* amorphous (Al₂O₃)₀.₃₉₇(Ta₂O₅)₀.₃₂₈(HfO₂)₀.₂₇₆: r2SCAN+rVV10 (remark: a learned potential made the glass; this method failed its lab check; its conductivities tend to be low) κAF at 300 K 0.805 W/(m K), Dth at 300 K 0.339 mm²/s
* amorphous Si81H7N7C5 at 2.258 g/cm³: r2SCAN+rVV10 (remark: a learned potential made the glass; this method failed its lab check; its conductivities tend to be low) κAF at 300 K 0.682 W/(m K), Dth at 300 K 0.401 mm²/s
* amorphous Si₁₅C₈₅ (at.%, mass density 2.106 g cm⁻³): r2SCAN+rVV10 (remark: a learned potential made the glass; this method failed its lab check; its conductivities tend to be low) κAF at 300 K 1.21 W/(m K), Dth at 300 K 0.734 mm²/s
* amorphous Ge₄₅Sb₁₁Te₁₅Se₂₉: r2SCAN+rVV10 (remark: a learned potential made the glass; this method failed its lab check; its conductivities tend to be low) κAF at 300 K 0.184 W/(m K), Dth at 300 K 0.130 mm²/s
* amorphous (SiO₂)₀.₅₆(TiO₂)₀.₂₇₅(La₂O₃)₀.₀₉₉(ZrO₂)₀.₀₆₆: r2SCAN+rVV10 (remark: a learned potential made the glass; this method failed its lab check; its conductivities tend to be low) κAF at 300 K 0.769 W/(m K), Dth at 300 K 0.374 mm²/s
* amorphous B50Si50 at 2.318 g/cm³: r2SCAN+rVV10 (remark: a learned potential made the glass; this method failed its lab check; its conductivities tend to be low) κAF at 300 K 0.755 W/(m K), Dth at 300 K 0.375 mm²/s
* amorphous (SiO₂)₀.₅₄₂(BaO)₀.₃₂₈(Nb₂O₅)₀.₁₃: r2SCAN+rVV10 (remark: a learned potential made the glass; this method failed its lab check; its conductivities tend to be low) κAF at 300 K 0.534 W/(m K), Dth at 300 K 0.292 mm²/s
* amorphous Ge₅Te₈₀Se₁₅: r2SCAN+rVV10 (remark: a learned potential made the glass; this method failed its lab check; its conductivities tend to be low) κAF at 300 K 0.137 W/(m K), Dth at 300 K 0.120 mm²/s
* amorphous Ge₂₀Sb₂₉Te₄₄Se₇: r2SCAN+rVV10 (remark: a learned potential made the glass; this method failed its lab check; its conductivities tend to be low) κAF at 300 K 0.164 W/(m K), Dth at 300 K 0.131 mm²/s
* amorphous Ti49Ge34Al17 oxide: r2SCAN+rVV10 (remark: a learned potential made the glass; this method failed its lab check; its conductivities tend to be low) κAF at 300 K 0.960 W/(m K), Dth at 300 K 0.405 mm²/s
* amorphous Ge5Te79Se16: r2SCAN+rVV10 (remark: a learned potential made the glass; this method failed its lab check; its conductivities tend to be low) κAF at 300 K 0.134 W/(m K), Dth at 300 K 0.118 mm²/s
* amorphous Hf71Si29 oxynitride with 43% N: r2SCAN+rVV10 (remark: a learned potential made the glass; this method failed its lab check; its conductivities tend to be low) κAF at 300 K 0.709 W/(m K), Dth at 300 K 0.304 mm²/s